Simulation summary

band alignment (HSE06, as a correction to r2SCAN+rVV10) gives the (100) surface of HoMnO4 (I41/amd) (remark: 4f levels left out) a lowest barrier to carrier injection from silicon with the HSE06 hybrid functional of -0.47 eV, a hole barrier height from Si (HSE06, most stable facet) of 2.44 eV and a CBO vs Si (HSE06, most stable facet) of -0.47 eV.
band alignment (HSE06, as a correction to r2SCAN+rVV10) gives the (101) surface of ZnZrNb2O8 (P2) (remark: a learned potential puts a cut that couldn't be used 0.21 J/m² lower) a lowest barrier to carrier injection from silicon with the HSE06 hybrid functional of 0.70 eV, a hole barrier height from Si (HSE06, most stable facet) of 3.01 eV and a CBO vs Si (HSE06, most stable facet) of 0.70 eV.
band alignment (HSE06, as a correction to r2SCAN+rVV10) predicts that CuMgInTe3(010) surface (Cm) has a lowest barrier to carrier injection from silicon with the HSE06 hybrid functional of -0.16 eV, a hole barrier height from Si (HSE06, most stable facet) of -0.16 eV and a CBO vs Si (HSE06, most stable facet) of 0.44 eV.